HfTe2 (P63/mmc, #194) was studied in rev-vdW-DF2, where its electronic density of states near the Fermi level (within about 0.2 eV) equals 0.295 states/eV per atom, its isotropic shear modulus μ (Hill approximation) equals 15.08 GPa, its VRH-averaged elastic modulus E equals 38.91 GPa, its energy difference ΔE with respect to the octahedral 1T phase equals 139.2 meV per atom and its Poisson's ratio (Voigt–Reuss–Hill average) equals 0.290.